{"compound": "monoclinic Li₂H₂OS", "space_group": "Pm, #6", "method": "PBE", "calculated minimum vertical band gap [eV]": 3.534}
{"compound": "tetragonal CrNi₁₅Al₄", "space_group": "P4/mmm, #123", "method": "PBE", "magnetization M [μ_B/atom]": 0.1}
{"compound": "rhombohedral Na₂F₃", "space_group": "R3̄c, #167", "method": "PBEsol", "remark": "doubtful", "lattice parameter c [Å]": 13.79}
{"compound": "VFe2Al", "space_group": "Fm-3m", "system": "-1% biaxial strain in the (110) plane", "method": "PBE", "cell volume per atom [Å³/atom]": 12}
{"compound": "monoclinic V₂TaTiC₄", "space_group": "P2/c, #13", "system": "-0.75% biaxial strain in the (100) plane", "method": "PBE", "unit-cell parameter a [Å]": 5.258, "cell parameter along the b axis [Å]": 6.028, "lattice parameter c [Å]": 5.213, "density ρ [g/cm³]": 8.065, "mean NN distance [Å]": 2.103, "shortest V–neighbor distance in the first coordination shell [Å]": 2.077}
{"compound": "tetragonal MnCoSn₄", "space_group": "I422, #97", "system": "+0.75% biaxial strain in the (110) plane", "method": "PBE", "remark": "doubtful", "ε_⊥ (normal to the (110) plane) [%]": -0.353}
{"compound": "RuCoMnNi", "space_group": "Pmmm", "method": "PBE", "avg. Fermi velocity v_F [10⁵ m/s]": 2.610, "spin polarization P close to the Fermi level [%]": 36.46, "max. atomic spin moment m_s [Bohr magnetons]": 2.431}
{"compound": "orthorhombic KLiMn₃O₇", "space_group": "Fmmm, #69", "method": "PBE+U", "unit-cell parameter a [Å]": 5.723, "cell parameter along the b axis [Å]": 11.39, "lattice parameter c [Å]": 16.09}
{"compound": "trigonal WSn₂TaS₈", "space_group": "P3m1, #156", "method": "PBE+D3(BJ)", "density ρ [g/cm³]": 5.965, "mean NN distance [Å]": 2.517, "unit-cell parameter a [Å]": 3.398, "lattice parameter c [Å]": 23.91, "mean distance between the tantalum site and the 6 closest atoms [Å]": 2.491}
{"compound": "rhombohedral GeSiO₃", "space_group": "R3̄, #148", "method": "GW (G0W0@PBE)", "calculated bandgap energy [eV]": 4.3}
{"compound": "trigonal WSeTe", "space_group": "P3̄m1, #164", "method": "r²SCAN", "remark": "doubtful: it includes the strain energy of another functional's geometry", "enthalpy of formation [eV atom⁻¹]": -0.3}
{"compound": "tetragonal molybdenum monoboride", "method": "PBE", "remark": "doubtful: the average over energy may be far from the value at the Fermi level itself, and can even change the other way", "average DOS within approximately ±0.2 eV of the Fermi level [states/eV per atom]": 0.318}